Computed values

Q: What does r2SCAN+rVV10 give for Sb1 Sn2 Te4 (space group Cmmm, #65)?
A: The C_abs/V of a small sphere in water (400–700 nm) is 8.1 μm²/μm³ and the C_abs/V of a small sphere in water (700–1350 nm) is 2.1 μm²/μm³.

Task: estimate the DFT-r2SCAN result for the silver bismuth aluminum sulfide Ag3Bi3AlS8 (space group R-3m, #166).
Answer: C_abs/V of a small sphere in water (400–700 nm) 5.9 μm²/μm³ and C_abs/V of a small sphere in water (700–1350 nm) 3.8 μm²/μm³

Task: estimate the DFT-r2SCAN result for ScNi9Sb2 (space group P4/mmm).
Answer: C_abs/V of a small sphere in water (400–700 nm) 17 μm²/μm³ and C_abs/V of a small sphere in water (700–1350 nm) 3.4 μm²/μm³

Task: estimate the DFT-r2SCAN result for intermetallic Ta5V (space group Cmcm, #63).
Answer: C_abs/V of a small sphere in water (400–700 nm) 9.4 μm²/μm³ and C_abs/V of a small sphere in water (700–1350 nm) 3.2 μm²/μm³

Task: estimate the DFT-r2SCAN result for the gold silver antimonide Au2AgSb (space group Pmc21, #26).
Answer: C_abs/V of a small sphere in water (400–700 nm) 17 μm²/μm³ and C_abs/V of a small sphere in water (700–1350 nm) 2.9 μm²/μm³

Q: What does DFT-r2SCAN give for intermetallic ScPt4Zn3 (space group I4/mmm, #139)?
A: The C_abs/V of a small sphere in water (400–700 nm) is 13 μm²/μm³ and the C_abs/V of a small sphere in water (700–1350 nm) is 4.0 μm²/μm³.

Task: estimate the DFT-r2SCAN result for intermetallic Mn3Co (space group I4/mmm, #139).
Answer: C_abs/V of a small sphere in water (400–700 nm) 10 μm²/μm³ and C_abs/V of a small sphere in water (700–1350 nm) 4.2 μm²/μm³

Q: What does DFT-r2SCAN give for the yttrium scandium sulfide YScS (space group Pmmn, #59)?
A: The C_abs/V of a small sphere in water (400–700 nm) is 30 μm²/μm³ and the C_abs/V of a small sphere in water (700–1350 nm) is 7.7 μm²/μm³.

Task: estimate the r2SCAN+rVV10 result for the platinum tin bismuth selenide PtSn2Bi2Se2 (space group C2/m, #12).
Answer: C_abs/V of a small sphere in water (400–700 nm) 10 μm²/μm³ and C_abs/V of a small sphere in water (700–1350 nm) 4.8 μm²/μm³

Q: What does DFT-r2SCAN give for intermetallic Sc2PtSn2 (space group C2/m, #12)?
A: The C_abs/V of a small sphere in water (400–700 nm) is 14 μm²/μm³ and the C_abs/V of a small sphere in water (700–1350 nm) is 5.3 μm²/μm³.

Q: What does DFT-r2SCAN give for As2 Ba1 Cu4 Sb1 (space group P4/mmm, #123)?
A: The C_abs/V of a small sphere in water (400–700 nm) is 21 μm²/μm³ and the C_abs/V of a small sphere in water (700–1350 nm) is 10 μm²/μm³.

Q: What does DFT-r2SCAN give for intermetallic Zr2AuGa (space group P4/mmm, #123)?
A: The C_abs/V of a small sphere in water (400–700 nm) is 16 μm²/μm³ and the C_abs/V of a small sphere in water (700–1350 nm) is 5.7 μm²/μm³.

Task: estimate the DFT-r2SCAN result for TaAl2 (space group Cmcm).
Answer: C_abs/V of a small sphere in water (400–700 nm) 13 μm²/μm³ and C_abs/V of a small sphere in water (700–1350 nm) 5.1 μm²/μm³

Task: estimate the DFT-r2SCAN result for intermetallic AuZn7 (space group Fm-3m, #225).
Answer: C_abs/V of a small sphere in water (400–700 nm) 8.7 μm²/μm³ and C_abs/V of a small sphere in water (700–1350 nm) 0.77 μm²/μm³

Q: What does DFT-r2SCAN give for the barium copper magnesium sulfide BaCuMg2S4 (space group Cmcm, #63)?
A: The C_abs/V of a small sphere in water (400–700 nm) is 3.7 μm²/μm³ and the C_abs/V of a small sphere in water (700–1350 nm) is 13 μm²/μm³.

Task: estimate the DFT-r2SCAN result for the calcium scandium sulfide Ca2Sc3S6 (space group C2/m, #12).
Answer: C_abs/V of a small sphere in water (400–700 nm) 1.2 μm²/μm³ and C_abs/V of a small sphere in water (700–1350 nm) 8.2 μm²/μm³

Q: What does DFT-r2SCAN give for intermetallic ScIrGaAl4 (space group P4/mmm, #123)?
A: The C_abs/V of a small sphere in water (400–700 nm) is 15 μm²/μm³ and the C_abs/V of a small sphere in water (700–1350 nm) is 6.2 μm²/μm³.

Q: What does r2SCAN+rVV10 give for the potassium yttrium copper selenide KYCuSe3 (space group P21/m, #11)?
A: The C_abs/V of a small sphere in water (400–700 nm) is 4.5 μm²/μm³ and the C_abs/V of a small sphere in water (700–1350 nm) is 10 μm²/μm³.

Task: estimate the DFT-r2SCAN result for intermetallic Mg2PdIn2 (space group I41/amd, #141).
Answer: C_abs/V of a small sphere in water (400–700 nm) 15 μm²/μm³ and C_abs/V of a small sphere in water (700–1350 nm) 2.7 μm²/μm³

Q: What does DFT-r2SCAN give for intermetallic Mg8Pt2In (space group C2/m, #12)?
A: The C_abs/V of a small sphere in water (400–700 nm) is 16 μm²/μm³ and the C_abs/V of a small sphere in water (700–1350 nm) is 3.4 μm²/μm³.

Task: estimate the DFT-r2SCAN result for intermetallic ZrCu2Zn (space group F-43m, #216).
Answer: C_abs/V of a small sphere in water (400–700 nm) 16 μm²/μm³ and C_abs/V of a small sphere in water (700–1350 nm) 6.4 μm²/μm³

Task: estimate the DFT-r2SCAN result for intermetallic AgZn8Ga5 (space group I-4, #82).
Answer: C_abs/V of a small sphere in water (400–700 nm) 6.9 μm²/μm³ and C_abs/V of a small sphere in water (700–1350 nm) 1.9 μm²/μm³

Q: What does DFT-r2SCAN give for CaPd6In6 (space group Immm)?
A: The C_abs/V of a small sphere in water (400–700 nm) is 21 μm²/μm³ and the C_abs/V of a small sphere in water (700–1350 nm) is 4.7 μm²/μm³.

Task: estimate the DFT-r2SCAN result for intermetallic Sr2Cu5Ga4 (space group Fmmm, #69).
Answer: C_abs/V of a small sphere in water (400–700 nm) 20 μm²/μm³ and C_abs/V of a small sphere in water (700–1350 nm) 4.8 μm²/μm³

Task: estimate the DFT-r2SCAN result for the yttrium germanide YGe (space group I41/amd, #141).
Answer: C_abs/V of a small sphere in water (400–700 nm) 13 μm²/μm³ and C_abs/V of a small sphere in water (700–1350 nm) 6.5 μm²/μm³

Q: What does DFT-r2SCAN give for Ce2 N1 O1 Se1 (space group P3m1, #156)?
A: The C_abs/V of a small sphere in water (400–700 nm) is 8.5 μm²/μm³ and the C_abs/V of a small sphere in water (700–1350 nm) is 1.0 μm²/μm³.

Task: estimate the DFT-r2SCAN result for LaRhIn5 (space group P4/mmm).
Answer: C_abs/V of a small sphere in water (400–700 nm) 16 μm²/μm³ and C_abs/V of a small sphere in water (700–1350 nm) 4.7 μm²/μm³

Task: estimate the DFT-r2SCAN result for the zirconium niobium carbide Zr2NbC3 (space group Pnma, #62).
Answer: C_abs/V of a small sphere in water (400–700 nm) 10 μm²/μm³ and C_abs/V of a small sphere in water (700–1350 nm) 12 μm²/μm³

Q: What does DFT-r2SCAN give for the barium palladium zinc germanide Ba2PdZn4Ge3 (space group P-4m2, #115)?
A: The C_abs/V of a small sphere in water (400–700 nm) is 12 μm²/μm³ and the C_abs/V of a small sphere in water (700–1350 nm) is 6.2 μm²/μm³.

Task: estimate the DFT-r2SCAN result for the zirconium iridium germanide Zr2IrGe2 (space group C2/m, #12).
Answer: C_abs/V of a small sphere in water (400–700 nm) 12 μm²/μm³ and C_abs/V of a small sphere in water (700–1350 nm) 4.7 μm²/μm³

Q: What does DFT-r2SCAN give for Al3 Cu1 Hf3 Ir1 Rh1 (space group P-6, #174)?
A: The C_abs/V of a small sphere in water (400–700 nm) is 13 μm²/μm³ and the C_abs/V of a small sphere in water (700–1350 nm) is 3.5 μm²/μm³.

Task: estimate the DFT-r2SCAN result for intermetallic YAu6Zn6 (space group Immm, #71).
Answer: C_abs/V of a small sphere in water (400–700 nm) 17 μm²/μm³ and C_abs/V of a small sphere in water (700–1350 nm) 2.9 μm²/μm³